Q: What does r2SCAN+rVV10, against HSE06's band edges give for Si$_{\mathrm{As}}$ in trigonal SrMg$_{2}$As$_{2}$ (P$\bar{3}$m1, No. 164)?
A: The Si acceptor binding energy measured from the VBM is 0.56 eV and the distance of the deepest charge transition level from the closer band edge is 0.56 eV.